First-principles data

Cd2SeTe in P3m1, at 2 GPa by LDA -> a-axis lattice constant 4.343 Å, unit-cell edge length c 7.126 Å, mass density 6.154 g/cc, mean distance to the closest neighbouring atom 2.623 Å, min. Te–1NN distance 2.716 Å, longest Te bond length in the first coordination shell 2.750 Å